With r²SCAN, we obtain for Ca$_2$O$_6$RhSn [P2$_1$/c, #14] (at T = 300 K) a third-order force as a percentage of the second-order force for classical thermal displacements of 17, a Γ$_{4ph}$ as a percentage of Γ$_{total}$ for heat-carrying phonons of 7 and a 100 × κ$_C$/(κ$_P$ + κ$_C$) of 7.
Calculations on CsLuS$_2$ [R$\bar{3}$m, #166] (at T = 600 K) with r2SCAN+rVV10 yield a third-order force as a percentage of the second-order force for classical thermal displacements of 28, a Γ$_{4ph}$ as a percentage of Γ$_{total}$ for heat-carrying phonons of 21 and a 100 × κ$_C$/(κ$_P$ + κ$_C$) of 5.
Calculations on Ba$_5$SrTe$_6$ [C2/m, #12] (at T = 600 K) with r2SCAN+rVV10 yield a third-order force as a percentage of the second-order force for classical thermal displacements of 29 and a Γ$_{4ph}$ as a percentage of Γ$_{total}$ for heat-carrying phonons of 22.
With r2SCAN+U, we obtain for F$_6$MgMn [R$\bar{3}$, #148] (at T = 300 K) a third-order force as a percentage of the second-order force for classical thermal displacements of 16, a Γ$_{4ph}$ as a percentage of Γ$_{total}$ for heat-carrying phonons of 14 and a 100 × κ$_C$/(κ$_P$ + κ$_C$) of 4.
With r²SCAN, we obtain for MoTeO6 [R-3] (at 300 K) a third-order force as a percentage of the second-order force for classical thermal displacements of 13, a Γ$_{4ph}$ as a percentage of Γ$_{total}$ for heat-carrying phonons of 4 and a 100 × κ$_C$/(κ$_P$ + κ$_C$) of 2.
With r²SCAN, we obtain for cotunnite-type CaH$_2$ [Pnma, #62] (at T = 300 K) a third-order force as a percentage of the second-order force for classical thermal displacements of 19, a Γ$_{4ph}$ as a percentage of Γ$_{total}$ for heat-carrying phonons of 10 and a 100 × κ$_C$/(κ$_P$ + κ$_C$) of 2.
With r2SCAN+U+rVV10, we obtain for Br$_6$HfV [P$\bar{3}$1m, #162] (at T = 600 K) a third-order force as a percentage of the second-order force for classical thermal displacements of 28, a Γ$_{4ph}$ as a percentage of Γ$_{total}$ for heat-carrying phonons of 36 and a 100 × κ$_C$/(κ$_P$ + κ$_C$) of 8.
Calculations on LiSr3As2H [Pnma] (at 300 K) with r²SCAN yield a third-order force as a percentage of the second-order force for classical thermal displacements of 18, a Γ$_{4ph}$ as a percentage of Γ$_{total}$ for heat-carrying phonons of 11 and a 100 × κ$_C$/(κ$_P$ + κ$_C$) of 7.
Calculations on beta-CoO$_4$S (at T = 300 K) with r2SCAN+U yield a third-order force as a percentage of the second-order force for classical thermal displacements of 13, a Γ$_{4ph}$ as a percentage of Γ$_{total}$ for heat-carrying phonons of 13 and a 100 × κ$_C$/(κ$_P$ + κ$_C$) of 14.
With r²SCAN, we obtain for AlLaO$_8$P$_2$ [P$\bar{3}$, #147] (at T = 600 K) a third-order force as a percentage of the second-order force for classical thermal displacements of 18, a Γ$_{4ph}$ as a percentage of Γ$_{total}$ for heat-carrying phonons of 27 and a 100 × κ$_C$/(κ$_P$ + κ$_C$) of 41.
With r2SCAN+rVV10, we obtain for FRbS$_2$Zr [P2$_1$/m, #11] (at T = 300 K) a third-order force as a percentage of the second-order force for classical thermal displacements of 21, a Γ$_{4ph}$ as a percentage of Γ$_{total}$ for heat-carrying phonons of 15 and a 100 × κ$_C$/(κ$_P$ + κ$_C$) of 11.
With r2SCAN+U, we obtain for La3MnGa5O14 [P321] (at 300 K) a third-order force as a percentage of the second-order force for classical thermal displacements of 16, a Γ$_{4ph}$ as a percentage of Γ$_{total}$ for heat-carrying phonons of 15 and a 100 × κ$_C$/(κ$_P$ + κ$_C$) of 40.